Sc2TiP3 (space group P-3m1) / PBEsol / formation energy -1.4 eV/atom
RbK4AuAs2 (space group R-3m) / PBEsol / formation energy -0.4 eV/atom
tetragonal BaTiO3 (space group P4mm) / r2SCAN+D3(BJ)-ATM / formation energy -3.5 eV/atom; vs observed: formation enthalpy -1659.8 kJ/mol, or -3.4405 eV/atom (298 K)
monoclinic Cr₂Ir₂CoNi (space group Pm, #6) / WC (remark: doubtful: it includes the strain energy of another functional's geometry) / formation energy -0.1 eV/atom
tetragonal Sc₄MgZnGa₂ (space group P4/mmm, #123) / LDA (remark: doubtful: it includes the strain energy of another functional's geometry) / formation energy -0.5 eV/atom
monoclinic Y₃Ni₄Zn₂ (space group C2/m, #12) / r²SCAN / formation energy -0.3 eV/atom
trigonal Sn₃S₂Se₂Te₂ (space group P3m1, #156), ordering with P3m1 symmetry, 0% of pairs unlike / r2SCAN+D3(BJ) / formation energy -0.3 eV/atom
orthorhombic Sr₃Ru₂FeO₉ (space group Cmcm, #63) / PBE+U / formation energy -2.3 eV/atom